First-principles data

Within r²SCAN+rVV10, the reaction PCl3(g) → PCl2* + Cl* (dissociative adsorption) at two neighbouring rebonded atoms at a step's foot (bare Si and bare Si) on 2×1-reconstructed Si(001) with rebonded SB steps, otherwise H-terminated (periodic surface cell, 4.73 nm²) (remark: not checked against measurements) is found to have an adsorption energy before reaction (negative if bound) of -1.55 eV and a reaction energy (from the separated reactants to the product) of -3.39 eV.
The reaction Al-O-H* + Hf(NMe2)4 → Al-O-Hf(NMe2)3* + HNMe2 (next cycle's ligand exchange; following O-H* + AlMe3 → O-AlMe2* + CH4 and then O-AlMe2* + H2O → O-AlMe(OH)* + CH4 and then O-AlMe(OH)* + H2O → O-Al(OH)2* + CH4; the grafted Al is bonded to one O and one OH of the surface) on hydroxylated (101) surface of α-cristobalite SiO$_{2}$, 4.9 OH nm⁻², all single silanols (periodic surface cell, 1.63 nm²) was studied in RPBE//r²SCAN+rVV10 (remark: not checked against measurements), where its adsorption energy before reaction (negative if bound) equals -0.47 eV and its reaction energy (from the separated reactants to the separated products, at the best site found) equals -0.86 eV.